{"formula": "RuMnV2", "sg": "Fm-3m, cubic", "xc": "r2SCAN", "V/N [Å3/atom]": 13.4}